Calculated properties

At the r2SCAN+rVV10 level, tantalum(110) on titanium dioxide (001) (brookite structure) shows an interface spacing of 1.57 angstrom.
At the r2SCAN+rVV10 level, zinc(0001) on magnesium tungstate (010) (wolframite type) shows an interface spacing of 2.69 angstrom.